Calculated properties

When a Si DB (N_3 back-bonds) with added S, Si3N4 on polar GaN, near-interface (1.0 Å into the amorphous Si3N4 from interface 2, the N face, (000-1), of GaN against Si3N4) is calculated with r²SCAN (remark: one site in one model; the site was built around H, so may be tight; a lower structure may be missing; the passivant also bonds to other atoms; its rebonding leaves an atom further out short of a bond; not checked against measurements), the passivation reaction energy (negative if exothermic) exchanging atoms with orthorhombic S8 (Fermi level at mid-gap of GaN) is 0.36 eV and the passivation reaction energy (negative if exothermic) from H2S, releasing H2 (Fermi level at mid-gap of GaN) is 0.64 eV.